Computed values

According to r2SCAN+rVV10, lanthanum yttrium antimonide (La3YSb2) (#71) (remark: metallic, and in good metals electrons carry most of the heat) has a B/G ratio of 1.91, a longitudinal sound velocity of 3.84 km s⁻¹, a shear sound velocity of 2.13 km s⁻¹, an average speed of sound of 2.38 km s⁻¹, a Θ_D of 223 K and a κ_ph,min of 0.45 W/m·K.
At the r2SCAN level, strontium copper phosphide (Sr3Cu2P4) (#12) (remark: metallic, and in good metals electrons carry most of the heat) shows a B/G ratio of 1.86, a longitudinal sound velocity of 4.89 km s⁻¹, a shear sound velocity of 2.74 km s⁻¹, an average speed of sound of 3.04 km s⁻¹, a Θ_D of 326 K and a κ_ph,min of 0.74 W/m·K.
At the r2SCAN level, HoAgSe2 (P212121) shows a B/G ratio of 2.34, a longitudinal sound velocity of 3.55 km s⁻¹, a shear sound velocity of 1.85 km s⁻¹, an average speed of sound of 2.07 km s⁻¹, a Θ_D of 212 K and a κ_ph,min of 0.48 W/m·K.
According to r2SCAN, the Sr-Rh-In-Sn compound Sr2Rh4InSn3 (#115) (remark: metallic, and in good metals electrons carry most of the heat) has a B/G ratio of 3.33, a longitudinal sound velocity of 4.17 km s⁻¹, a shear sound velocity of 1.93 km s⁻¹, an average speed of sound of 2.17 km s⁻¹, a Θ_D of 230 K and a κ_ph,min of 0.57 W/m·K.
According to r2SCAN, La3AgSiSe7 (#173) has a B/G ratio of 1.95, a longitudinal sound velocity of 4.03 km s⁻¹, a shear sound velocity of 2.22 km s⁻¹, an average speed of sound of 2.48 km s⁻¹, a Θ_D of 248 K and a κ_ph,min of 0.53 W/m·K.
At the r2SCAN level, the Mg-Ir-In compound Mg8IrIn2 (#71) (remark: metallic, and in good metals electrons carry most of the heat) shows a B/G ratio of 1.85, a longitudinal sound velocity of 4.39 km s⁻¹, a shear sound velocity of 2.46 km s⁻¹, an average speed of sound of 2.74 km s⁻¹, a Θ_D of 295 K and a κ_ph,min of 0.68 W/m·K.
At the r2SCAN+rVV10 level, C8H6Cl2Cu2N4 (P21/c) shows a B/G ratio of 2.64, a longitudinal sound velocity of 3.68 km s⁻¹, a shear sound velocity of 1.85 km s⁻¹, an average speed of sound of 2.07 km s⁻¹, a Θ_D of 275 K and a κ_ph,min of 0.81 W/m·K.
According to r2SCAN, C14 Ti2Ni3Si (remark: metallic, and in good metals electrons carry most of the heat) has a B/G ratio of 1.82, a longitudinal sound velocity of 7.14 km s⁻¹, a shear sound velocity of 4.02 km s⁻¹, an average speed of sound of 4.47 km s⁻¹, a Θ_D of 576 K and a κ_ph,min of 1.6 W/m·K.
According to r2SCAN, yttrium bismuth oxide (YBiO4) (#13) has a B/G ratio of 3.15, a longitudinal sound velocity of 5.00 km s⁻¹, a shear sound velocity of 2.36 km s⁻¹, an average speed of sound of 2.66 km s⁻¹, a Θ_D of 336 K and a κ_ph,min of 0.97 W/m·K.
At the r2SCAN level, the Ca-Rh-In compound CaRh4In8 (#139) (remark: metallic, and in good metals electrons carry most of the heat) shows a B/G ratio of 2.36, a longitudinal sound velocity of 4.39 km s⁻¹, a shear sound velocity of 2.28 km s⁻¹, an average speed of sound of 2.56 km s⁻¹, a Θ_D of 282 K and a κ_ph,min of 0.68 W/m·K.
According to r2SCAN, the Rh-Pt compound RhPt7 (#225) (remark: metallic, and in good metals electrons carry most of the heat) has a B/G ratio of 3.30, a longitudinal sound velocity of 4.23 km s⁻¹, a shear sound velocity of 1.96 km s⁻¹, an average speed of sound of 2.21 km s⁻¹, a Θ_D of 266 K and a κ_ph,min of 0.74 W/m·K.
According to r2SCAN, platinum tin germanide (Pt3Sn2Ge2) (#12) (remark: metallic, and in good metals electrons carry most of the heat) has a B/G ratio of 3.34, a longitudinal sound velocity of 3.77 km s⁻¹, a shear sound velocity of 1.75 km s⁻¹, an average speed of sound of 1.97 km s⁻¹, a Θ_D of 216 K and a κ_ph,min of 0.55 W/m·K.
According to r2SCAN, CaAl3(BO3)4 (R32) has a B/G ratio of 2.17, a longitudinal sound velocity of 9.55 km s⁻¹, a shear sound velocity of 5.10 km s⁻¹, an average speed of sound of 5.70 km s⁻¹, a Θ_D of 813 K and a κ_ph,min of 2.5 W/m·K.
According to r2SCAN, Dy3Cu3Sb4 (I-43d) has a B/G ratio of 1.50, a longitudinal sound velocity of 4.22 km s⁻¹, a shear sound velocity of 2.51 km s⁻¹, an average speed of sound of 2.78 km s⁻¹, a Θ_D of 297 K and a κ_ph,min of 0.66 W/m·K.
According to r2SCAN, alpha-NaCuPO4 has a B/G ratio of 1.36, a longitudinal sound velocity of 5.28 km s⁻¹, a shear sound velocity of 3.22 km s⁻¹, an average speed of sound of 3.56 km s⁻¹, a Θ_D of 464 K and a κ_ph,min of 1.3 W/m·K.
According to r2SCAN, CrRh2Ir (P4/mmm) (remark: metallic, and in good metals electrons carry most of the heat) has a B/G ratio of 1.54, a longitudinal sound velocity of 5.89 km s⁻¹, a shear sound velocity of 3.48 km s⁻¹, an average speed of sound of 3.85 km s⁻¹, a Θ_D of 480 K and a κ_ph,min of 1.3 W/m·K.
At the r2SCAN level, the Hf-Ti-Fe compound Hf2TiFe3 (#123) (remark: metallic, and in good metals electrons carry most of the heat) shows a B/G ratio of 1.72, a longitudinal sound velocity of 4.98 km s⁻¹, a shear sound velocity of 2.85 km s⁻¹, an average speed of sound of 3.17 km s⁻¹, a Θ_D of 387 K and a κ_ph,min of 1.0 W/m·K.
At the r2SCAN level, magnesium iridium zinc silicide (MgIrZnSi) (#186) (remark: metallic, and in good metals electrons carry most of the heat) shows a B/G ratio of 1.80, a longitudinal sound velocity of 5.41 km s⁻¹, a shear sound velocity of 3.06 km s⁻¹, an average speed of sound of 3.40 km s⁻¹, a Θ_D of 407 K and a κ_ph,min of 1.0 W/m·K.
At the r2SCAN level, nickel ruthenium copper germanide (NiRuCuGe) (#216) (remark: metallic, and in good metals electrons carry most of the heat) shows a B/G ratio of 3.15, a longitudinal sound velocity of 5.57 km s⁻¹, a shear sound velocity of 2.63 km s⁻¹, an average speed of sound of 2.96 km s⁻¹, a Θ_D of 382 K and a κ_ph,min of 1.1 W/m·K.
At the r2SCAN level, yttrium cobalt silver carbide (Y2CoAgC) (#123) (remark: metallic, and in good metals electrons carry most of the heat) shows a B/G ratio of 1.86, a longitudinal sound velocity of 5.28 km s⁻¹, a shear sound velocity of 2.96 km s⁻¹, an average speed of sound of 3.29 km s⁻¹, a Θ_D of 371 K and a κ_ph,min of 0.90 W/m·K.
At the r2SCAN level, the La-Pt-Ga compound La2Pt3Ga2 (#63) (remark: metallic, and in good metals electrons carry most of the heat) shows a B/G ratio of 5.31, a longitudinal sound velocity of 3.43 km s⁻¹, a shear sound velocity of 1.33 km s⁻¹, an average speed of sound of 1.51 km s⁻¹, a Θ_D of 162 K and a κ_ph,min of 0.44 W/m·K.
At the r2SCAN level, calcium iron nickel phosphide (Ca2FeNi3P4) (#115) (remark: metallic, and in good metals electrons carry most of the heat) shows a B/G ratio of 1.96, a longitudinal sound velocity of 6.22 km s⁻¹, a shear sound velocity of 3.42 km s⁻¹, an average speed of sound of 3.82 km s⁻¹, a Θ_D of 465 K and a κ_ph,min of 1.2 W/m·K.
According to r2SCAN+U, Mg3Fe3(PO4)4 (#1) has a B/G ratio of 2.19, a longitudinal sound velocity of 6.34 km s⁻¹, a shear sound velocity of 3.37 km s⁻¹, an average speed of sound of 3.77 km s⁻¹, a Θ_D of 484 K and a κ_ph,min of 1.4 W/m·K.
According to r2SCAN, the Sr-La-Au compound SrLa3Au4 (#123) (remark: metallic, and in good metals electrons carry most of the heat) has a B/G ratio of 3.01, a longitudinal sound velocity of 3.07 km s⁻¹, a shear sound velocity of 1.48 km s⁻¹, an average speed of sound of 1.66 km s⁻¹, a Θ_D of 165 K and a κ_ph,min of 0.37 W/m·K.